Computed values

| Formula | Case | Functional | Result |
|---|---|---|---|
| gaseous C2H4⁺ | doublet, cation of: ethylene | ωB97X-D3(BJ) | charge on each CH2 unit by Hirshfeld partitioning 0.50 e; Hirshfeld spin population of each CH2 fragment 0.50 |
| gaseous dioxane | name: 1,4-dioxane | ωB97X-D3(BJ) | charge on each CH2 unit by Hirshfeld partitioning 0.09 e; per-atom O Hirshfeld charge -0.19 e |